DFT results

Compound; Symmetry; Theory; Remark; Energy relative to the composition-weighted average of HfZrSi₂O₈ and HfZrTi₂O₈ in their I4̄m2 forms [meV per atom]
HfZrTiSiO₈; I4̄m2; GGA-PBEsol; doubtful: it includes the strain energy of another functional's geometry; 8.073